- pristine MgO (100) facet, surface Mg atom (bonded to 5 O, and to O of the adsorbate; 0.1 Å above the adsorbate-free surface's top heavy atom; one of 2 alike) beside adsorbed atomic O, coverage 0.71 per nm²: HSE06 ΔSCF on r2SCAN+rVV10 geometries binding energy offset of the magnesium 2p3/2 photoemission peak from the substrate's own peak 0.90 eV